Computed values

| compound | space group | functional | HfZrPtS6–HfZrPtTe6 mixing energy (Cm endmembers as reference) [meV atom⁻¹] |
|---|---|---|---|
| HfZrPtTe5S | Cm | r2SCAN+rVV10 | 40.36 |